DFT results

HfN3TiV (space group I4mm, No. 107), +1.2% biaxial strain in the (001) plane; MACE-MPA-0 (machine-learned potential); V/N 10 Å³ per atom
AlO8Sc3Zn2 (space group R-3m, No. 166), +2% biaxial strain in the (0001) plane; PET-MAD-S 1.6 (machine-learned potential); V/N 12 Å³ per atom
AlBr2Pb2Pd3 (space group Imm2, No. 44), at 1.5 GPa; rev-vdW-DF2; V/N 23 Å³ per atom
GaMn3 (space group P2_1/m, No. 11), +1% biaxial strain in the (010) plane; PBE; V/N 13 Å³ per atom
Co2Ni3Pd2Pt (space group Pmm2, No. 25); PET-OMat-S (machine-learned potential); V/N 13 Å³ per atom
HfLi2N2 (space group P-3m1, No. 164); PBE; V/N 10 Å³ per atom
KO6ScSn2 (space group Amm2, No. 38); r²SCAN; V/N 13 Å³ per atom
TiVO4 (space group Cm), +1% uniaxial strain along [010]; PBE; V/N 12 Å³ per atom